| formula | space group | system | method | calculated smallest direct gap [eV] |
|---|---|---|---|---|
| Ge7PbSeTe7 | Cm, No. 8 | -4.5% axial strain in the [100] direction | HSE06 | 1.085 |